DFT results

Within HSE06 on r2SCAN+rVV10 geometries, ZrO2:Mg (6.25 cat%) in the monoclinic P21/c phase with compensating V_O on 3.12% of sites (clamped to the polar phase's (001) plane at 0% biaxial strain, in its own lowest orientation, one quasi-random Zr30Mg2O62 cell) (remark: not checked against measurements; the polar phase is strongly distorted) is found to have an energy relative to the polar Pca21 film of -56.4 meV per formula unit. Within LDA, La-doped, O-deficient tetragonal Hf0.5Zr0.5O2 (P42/nmc) with La on 12.5% of cation sites and compensating vacancies on 3.12% of O sites (clamped to the polar phase's (111) plane at 0% biaxial strain, in its own lowest orientation, one quasi-random Hf14Zr14La4O62 cell) (remark: the same calculation in r2SCAN+rVV10 missed its lab check; the tetragonal cell is distorted, and is tetragonal only on average) is found to have an energy relative to the polar Pca21 film of -43.7 meV per formula unit.